Q: What does r2SCAN+rVV10 shifted to the HSE06 gap give for monoclinic Cs2Sc2ZrS6 (C2/m)?
A: The refractive index at long wavelengths is 2.32, the electronic permittivity is 5.38, the refractive index at 589 nm is 2.49, the birefringence at long wavelengths is 0.167, the birefringence at 589 nm is 0.244 and the onset of direct absorption at 1 per μm is 3.21 eV.

Q: What does r2SCAN meta-GGA give for Mg3AgGa (C2/m)?
A: The interband ε2 (0.5 eV) is 124, the interband ε2 (0.75 eV) is 86, the interband ε2 (1 eV) is 61, the interband ε2 (1.25 eV) is 47, the interband ε2 (1.5 eV) is 37 and the interband ε2 (2 eV) is 23.

Q: What does r2SCAN+U give for K3Fe5(PO4)6 (C2/c)?
A: The net magnetic moment is 0.00 μB/atom.

Task: estimate the r2SCAN meta-GGA result for cubic Y5Ru3Ga2 (I213).
Answer: plasma frequency 1.87 eV, rms Fermi velocity 2.20 ×10⁵ m/s and resistivity times mean free path 33.4 ×10⁻¹⁶ Ω m²

Q: What does r2SCAN meta-GGA give for V14MoAl (Cmmm)?
A: The quadrupole coupling size (Al) is 1.64 MHz and the highest NQR line (Al) is 0.491 MHz.

Task: estimate the r2SCAN meta-GGA result for tetragonal SrMgAu2In (I-4m2).
Answer: states at Fermi level with spin-orbit coupling 0.51 per eV per atom

Task: estimate the r2SCAN meta-GGA result for triclinic Sr2AcReO6 (P-1).
Answer: energy above hull 133 meV/atom, cohesive energy 5.91 eV/atom, density 7.32 g/cm³ and formation energy with spin-orbit coupling -2.738 eV/atom

Task: estimate the r2SCAN meta-GGA result for Cd2GeP4 (Pnma).
Answer: electron mass (along b) 0.27 m_e, electron mass (along a) 0.39 m_e and electron mass (along c) 0.91 m_e

Task: estimate the r2SCAN meta-GGA result for tetragonal Sr2Cu4GeSb3 (P-4m2).
Answer: states at the Fermi level 0.28 per eV per atom

Task: estimate the r2SCAN+rVV10 result for hexagonal Sr5Bi3 (P63/mcm).
Answer: mean Bader basin volume (Sr) 23.9 Å³ and mean Bader basin volume (Bi) 58.5 Å³

Q: What does HSE06 hybrid DFT give for tetragonal SrMnC (P4/nmm)?
A: The theoretical band gap is 0.00 eV.

Task: estimate the r2SCAN meta-GGA result for tetragonal NiRuIrPt (P4mm).
Answer: volume 13.4 Å³/atom

Q: What does r2SCAN meta-GGA give for hexagonal ScRu6As4 (P-6m2)?
A: The electrons per atom (filled shells, As 4p) is 3.4 and the band centre from the Fermi level (filled shells, As 4p) is -4.92 eV.

Q: What does HSE06 hybrid DFT give for orthorhombic Na2HgTe2 (Ibam)?
A: The theoretical band gap is 1.26 eV.

Task: estimate the r2SCAN meta-GGA result for ScIn(BO3)2 (R-3).
Answer: electron density of states mass 0.73 m_e, effective density of conduction states at 300 K 1.6e+19 per cm³, distance to the next conduction band 0.59 eV, hole mass 1.7 m_e, hole density of states mass 4.3 m_e and effective density of valence states at 300 K 2.3e+20 per cm³

Q: What does r2SCAN meta-GGA give for orthorhombic CoNi2B (Cmcm)?
A: The plasma frequency is 4.89 eV, the rms Fermi velocity is 3.52 ×10⁵ m/s, the resistivity times mean free path is 8.60 ×10⁻¹⁶ Ω m², the lowest plasma frequency is 4.69 eV, the highest plasma frequency is 5.10 eV and the resistivity times mean free path along best axis is 7.77 ×10⁻¹⁶ Ω m².

Task: estimate the r2SCAN meta-GGA result for La9Ru2Ir4 (P-3c1).
Answer: formation energy -0.56 eV/atom

Task: estimate the r2SCAN+U shifted to the HSE06 gap result for FeScF6 (R-3).
Answer: refractive index at long wavelengths 1.50, electronic permittivity 2.25, refractive index at 589 nm 1.52, birefringence at long wavelengths 0.004, birefringence at 589 nm 0.004 and Abbe number 48

Q: What does r2SCAN meta-GGA give for V5Si (Cmmm)?
A: The mean Bader charge (V) is 0.26 e and the mean Bader charge (Si) is -1.28 e.

Q: What does r2SCAN+U+rVV10 give for monoclinic TlAg2CrCl8 (P2/m)?
A: The field gradient Vzz (Tl) is -18.6 ×10²¹ V/m², the field gradient's asymmetry (Tl) is 0.95, the field gradient Vzz (Ag) is 4.42 ×10²¹ V/m², the field gradient's asymmetry (Ag) is 0.97, the field gradient Vzz (Cr) is -2.85 ×10²¹ V/m² and the field gradient's asymmetry (Cr) is 0.11.

Task: estimate the HSE06 hybrid DFT result for triclinic C12H16Cl2MnN2O3 (P-1).
Answer: theoretical band gap 3.82 eV

Task: estimate the r2SCAN meta-GGA result for NaCa2Si3O8(OH) (P-1).
Answer: theoretical least direct gap 5.70 eV

Task: estimate the r2SCAN meta-GGA result for V6FeGe (Pm-3).
Answer: net magnetic moment 0.00 μB/atom

Task: estimate the HSE06 hybrid DFT result for hexagonal LiTmSn (P63mc) (remark: 4f levels left out).
Answer: theoretical band gap 0.00 eV